Calculated properties

Task: estimate the rev-vdW-DF2 result for C2I4 [P2_1/c] (pressure: 2 GPa).
Answer: cell volume per atom 28.5 Å³/atom

Task: estimate the PET-OMAD-S (machine-learned potential) result for NbInP2O8 [C2/m] (pressure: 3 GPa).
Answer: cell volume per atom 14.0 Å³/atom